Calculated properties

Crystal, Space group, Theory, Formation energy from the elements [eV/atom]
ScMn3C2, Amm2, r²SCAN, -0.20